Q: What does hybrid DFT (HSE06) give for K_{Al} in ordered In0.25Al0.75As [P-43m, #215] (ordered alloy)?
A: The distance between K and its nearest neighbor As in the +1 charge state is 2.98 Å, the magnitude of the K displacement from its lattice site for defect charge +1 is 0.77 Å, the distance between K and its nearest neighbor As in the 0 charge state is 2.93 Å, the magnitude of the K displacement from its lattice site for defect charge 0 is 0.79 Å, the distance between K and its nearest neighbor As in the -1 charge state is 2.86 Å and the magnitude of the K displacement from its lattice site for defect charge -1 is 0.63 Å.